[TASK] near-interface O vacancy in a-SiO2/β-Ga2O3(010), 3.7 Å from interface 1 on the β-Ga2O3 side, 3-fold Ga-coordinated site (remark: one site in one model; shallow levels aren't counted): most stable charge state q with Fermi level at the valence-band maximum of β-Ga2O3 = 2 e, stable defect charge with Fermi energy at the conduction band bottom of β-Ga2O3 = 0.00 e
[DFT-PBEsol] bare W(110) surface, band of the W-O stretch of O bonded to Mo and W (mixed with the Mo-O stretch of O bonded to Mo and W; one mode per cell) at the reacting site before the step MoO2Cl* → MoO2* + Cl* (earlier: MoO2Cl2 dissociates at its bond to Cl), 1.1 nm² supercell (remark: not checked against measurements; other bonds also changed, which the equation doesn't show): infrared intensity I_⊥ (per cell, field perpendicular to the surface plane) = 9.3 km/mol
[DFT-HSE06] V_Si near the SiO2/4H-SiC(1-100) interface, 1.1 Å from interface 2 inside the 4H-SiC, coordinated by 3 C and 1 O (remark: one site in one model; the defect moves or rebonds away from this site; this method missed its lab check): spacing of the (q/q−1) and (q+1/q) charge transition levels, U_eff = ε(q/q−1) − ε(q+1/q), at q = +1 = 0.45 eV
[ωB97M-V/SMD//B3LYP-D4] Si–N bond cleavage in Si(NH2)2(OH)-N(SiH3)2 (a silicon nitride cluster model) by HF2⁻ with NH4⁺ in aqueous solution, associative route in 1 M pre-associated etchant with 3 extra explicit solvent waters (remark: this method missed its lab check; probably overstates the barrier, as another protonated group would leave first; another path, with a much lower barrier, may be taken instead; ωB97M-V's Si-N barriers are far below those from measured etch rates): gas-phase electronic term ΔE‡_gas of the Gibbs energy of activation at 25 °C = 87.3 kJ/mol, solvation contribution to the Gibbs free energy of activation (implicit solvent, 25 °C) = -3.7 kJ/mol, ZPE part of the Gibbs barrier (25 °C) = -9.9 kJ/mol, thermal enthalpy part of the Gibbs energy barrier at 25 °C = -4.8 kJ/mol, entropic barrier −TΔS‡ at 25 °C = 12.2 kJ/mol
[r2SCAN with semicore states] amorphous In-Ga-Zn oxide (In:Ga:Zn = 10:1:1), O atom (bonded to 3 In at 2.01 to 2.19 Å), defect-free, quenched sample 6 (remark: such values missed their lab check; a learned potential made the glass): NQCC C_Q for ¹⁷O = -3.57 MHz
[HSE06 ΔSCF on r2SCAN geometries] diamond cubic Si, platinum–sulfur defect pair (Pt(Si)–S(Si)), charge -2, atom: S with 2 Si at 2.10 to 2.11 Å, part of the defect (remark: such values missed their lab check, which had only other elements; one k-point can split like atoms by about 0.3 eV; less sure, as charge may have moved towards the hole): S 2p core-level shift with respect to S_Si in the 0 charge state = -1.84 eV
[r2SCAN+rVV10] free-standing ZrO2 slab (parent phase: non-polar orthorhombic Pbcn, orientation: (010), cation layers: 6), indices for (a, b, c) = (5.0, 5.6, 5.2) Å, 1 H2O(ads) per 26 Å² on each side (remark: not checked against measurements; the Pbcn crystal isn't quite a minimum; it may have no barrier to the lower form; only metastable): energy above the monoclinic bulk (space group P21/c), with H2O referenced to the free molecule at 0 K = 342.9 meV per cation, ΔE above the lowest-energy configuration found for the same film = 164 meV per cation
[DFT-PBEsol] cation-codoped polar orthorhombic HfO2 containing La (6.25% of cation sites) and Nb (6.25% of cation sites), (001)-oriented film at -2% epitaxial strain, biaxial, one Hf28La2Nb2O64 special quasirandom structure, uniform switching in which polar layers become spacers and vice versa (remark: the same calculation in r2SCAN+rVV10 missed its lab check; real films switch at far lower fields): intrinsic coercive field from max. dE/dP along the path, forward switching = 13.1 MV/cm, intrinsic switching field from the maximum slope of the energy path, backward = 14.0 MV/cm
[r2SCAN-D4//ωB97X-D3(BJ)] gas-phase ligand exchange MoH2(EtCp)2 + SiH3N(CH3)2 → MoH(N(CH3)2)(EtCp)2 + SiH4 (remark: not checked against measurements; part of the path wasn't followed, so the barrier may be higher): enthalpic barrier at 298 K from infinitely separated reactants along the singlet reaction path = 197.7 kJ/mol
[transition-state theory on HSE06-D3(BJ)//r2SCAN+rVV10] β-ZrF4 (100) facet, ligand transfer F* + SiFCl3 → Cl* + SiF2Cl2, which hands Cl to a top Zr atom (originally bonded to 6 F), surface unit cell of 1.54 nm² (remark: r2SCAN+rVV10 missed its lab check on barriers): log10 of the rate per vacant site in s⁻¹ for barrier crossing from the gas phase, 1 Torr and 150 °C = -4.2, log10 of the rate per vacant site in s⁻¹ for barrier crossing from the gas phase, 1 Torr and 250 °C = -3.5, log10 of the rate per vacant site in s⁻¹ for barrier crossing from the gas phase, 1 Torr and 350 °C = -2.9, log10 of the unimolecular rate constant in s⁻¹ at 150 °C, adsorbed state to transition state = 0.3, log10 of the unimolecular rate constant in s⁻¹ at 250 °C, adsorbed state to transition state = 2.5, log10 of the unimolecular rate constant in s⁻¹ at 350 °C, adsorbed state to transition state = 3.9
[harmonic transition-state theory on rev-vdW-DF2] reaction Ru(EtCp)(dmpd)* → Ru(cyclo[C(CH2CH3)CCHCHCH])(dmpd)* + H* on Ru(10-15), dmpd: 2,4-dimethylpentadienyl (remark: this method missed its lab check on barriers; an adsorbate's ring lies on the surface, and has nearly left its metal; the barrier may be far too high, as the path may not begin at the reactant's lowest pose; no saddle, as the path falls straight to the products): log10 of the reverse rate constant in s⁻¹ at 300 °C, per site at unit coverages = -4.5
[r2SCAN+rVV10] dimerized Ge(100)-(2×1) with one terminal Ge-H bond per dimer atom, etch step (*Ge)2(*GeH)GeF + HF(g) + H2O(g) → (*Ge)2GeF2 + *GeH2 + H2O(g) (HF breaking the Ge-Ge dimer bond, with H2O as the proton's relay), 1.28 nm² supercell (remark: not checked against measurements): coadsorption energy E_coads of both reactant molecules (negative = bound) = -1.12 eV
[PBE0-D3(BJ)/SMD//B3LYP-D4] W-O bond breaking by HF2⁻(aq) in WO3 modeled as a WO2(OH)-OWO2OH cluster, pathway other than the lowest located, new ligand first coordinates at the metal center, 6 additional waters treated explicitly, 1 molar etchant (remark: this method missed its lab check; the metal has fewer neighbors than in many solids, so may react far more easily than its film; the metal may hold too few waters; ωB97M-V's barriers on metals are below measured ones; forms with a further bridge, which can be much lower, were left out): Gibbs energy of activation at 25 °C taken as the largest increase from the reactants or any preceding minimum = 52.8 kJ/mol
[r2SCAN ΔSCF on r2SCAN+rVV10 geometries] bare MgO(100) surface, Cl atom (bonded to Ta, and to Mg of the surface; one of 4 alike) of intact adsorbed TaCl5, coverage = 0.71/nm2 (remark: not checked against measurements; a bond of the surface opens): Cl 2p3/2 binding energy shift with respect to the mean Cl bonded to Ta in the free TaCl5 molecule (5 atoms) = -2.35 eV, initial-state term of the Cl 2p3/2 core-level binding-energy shift relative to Cl with an Ta neighbour in gaseous TaCl5, averaged over 5 such atoms = -1.52 eV, final-state (screening) contribution to the Cl 2p3/2 binding-energy shift relative to Cl bonded to Ta in gaseous TaCl5, averaged over 5 such atoms = -0.83 eV
[ωB97M-V/SMD//B3LYP-D4] cleavage of the Sn–O bond by H2O2 (O–O bond retained) in water for the Sn(OH)3-OSn(OH)3 cluster model of SnO2, 3 extra explicit H2O, [etchant] = 1 M, incoming ligand coordinates to the metal first (remark: this method missed its lab check; no saddle was found, so a constrained structure stands in for it; includes the metal's uptake of water; the metal may hold too few waters; forms with a further bridge, which can be much lower, were left out): relative Gibbs energy of TS1 (Sn-O formation, 25 °C, separated reactants taken as zero) = -58.8 kJ/mol
[DFT-HSE06] O vacancy with 2 added F atoms near the amorphous La2O3/amorphous HfO2 interface, d_int = 0.5 Å (in a-HfO2, from interface #1) (remark: one site in one model; includes a wider rearrangement of the stack; involves a charge at which the stack's own anions bond to each other; its depth differs with its charge; this method missed its lab check): ε(+3/+2) − E_VBM, a-La2O3 = 1.07 eV, ε(+2/0) − E_VBM, a-La2O3 = 1.28 eV
[r2SCAN molecular dynamics] chlorine-terminated Si0.5Ge0.5 (100) in the 2×1 reconstruction with singly capped dimer atoms, one impact of a neutral 35 eV Ar atom, incident along the surface normal, aim point 0.1 Å from the topmost Si, trajectory 0.64 Å from Cl (1.9 Å above the top) and 0.10 Å from a top Si, T = 0 K, depth measured down from the topmost host atom (negative above) (remark: one trajectory, not a mean): potential energy gain after 437.3 fs = 13.47 eV
[DFT-r2SCAN] an extra Sb atom in hydrogenated amorphous silicon carbide (SiC:H) with 42% H, charge +1, Fermi level at mid-gap, mean over cells' lowest sites (remark: not checked against measurements; the glass is a bond-switching model; the glass settled further in some cells): formation energy in the Sb-rich limit (bulk Sb reference) = 2.69 eV, solution energy relative to an isolated Sb atom = 0.15 eV
[DFT-HSE06] β-Ga2O3 [#12], carbon–gallium defect pair (C(O)–Ga(i)), minimum-energy configuration at every charge state (remark: not checked against measurements): min eig(P_ij), elastic dipole tensor, q = +1, E_F − E_VBM = 0 (positive for expansion) = 17.9 eV, second-largest principal value of the elastic dipole tensor P_ij at q = +1 with the Fermi level at the valence band edge (positive sign for expansion) = 24.1 eV, largest principal value of the elastic dipole tensor in charge state +1 with the Fermi level at the VBM (positive for lattice expansion) = 28.6 eV
[PBEsol + non-self-consistent spin-orbit coupling on rescaled r2SCAN geometries] HfAl3 [#139], free-standing (112) slab, 0.94 nm thick,, D022-type, 4 atomic planes: electronic density of states at the Fermi energy, N(E_F) = 0.448 states/(eV atom)
[TASK] a Si vacancy near the interface of Al2O3 on Si(001), 0.4 Å into the Si from interface 2, the lower (001) face of Si against Al2O3, at a site bonded to 2 O + 2 Si (remark: one site in one model; shallow levels aren't counted; includes a wider rearrangement of the stack): stable charge state at the Si VBM = 0.00 e, equilibrium charge state at E_F = E_C in Si = -2 e
[BEEF-vdW on rev-vdW-DF2 geometries] pristine Au(111), ordered monolayer of the sulfonic acid C10H5F17O3S (R-SO3H → RSO3* + ½ H2, R = 1H,1H,2H,2H-perfluorodecyl), coverage 2.29 molecules nm⁻², 1 per surface cell (remark: not checked against measurements; without the herringbone reconstruction): monolayer formation energy per molecule from the uncoated substrate and the vapor (negative values favorable) = -0.51 eV, bare-surface work function Φ_0 = 5.37 eV
[HSE06 (relaxed in HSE06) + transition-state theory with r2SCAN prefactors] interstitial H in amorphous In-Ga-Zn-O with an In:Ga:Zn atomic ratio of 3:1:1, number of atoms: 168, sample index: 6 (remark: a learned potential made the glass; the activation energy is too high, to judge by measurements): common logarithm of the defect's diffusion coefficient in cm² s⁻¹, charge state +1, 100 °C = -20.1, common logarithm of the defect's diffusion coefficient in cm² s⁻¹, charge state +1, 200 °C = -16.3, common logarithm of the defect's diffusion coefficient in cm² s⁻¹, charge state +1, 300 °C = -13.8, common logarithm of the defect's diffusion coefficient in cm² s⁻¹, charge state +1, 400 °C = -12.0
[LAK on r2SCAN geometries] amorphous In-Ga oxide (In:Ga = 1:5), In atom (neighbours O at 2.12, 2.15, 2.16, 2.20, 2.22 and 2.26 Å; nearest metal Ga at 3.09 Å; 4.85 Å from the defect) at an O vacancy holding one H (charge 0; as H on metal; the missing O was bonded to 1 In and 2 Ga; nearest metals Ga at 1.9 Å, In at 2.2 Å, Ga at 2.3 Å, Ga at 3.1 Å and Ga at 3.5 Å) (remark: not checked against measurements; a learned potential made the glass; the isotropic part lacks core polarization; this form is never the stable one in HSE06): ¹¹⁵In hyperfine tensor average (A_xx + A_yy + A_zz)/3 = 80.9 MHz, ¹¹⁵In hyperfine coupling tensor principal component (smallest in magnitude) = 78.2 MHz, ¹¹⁵In hyperfine interaction along the principal axis of second-strongest coupling = 78.5 MHz, A_max(¹¹⁵In) (hyperfine principal value of largest magnitude) = 85.9 MHz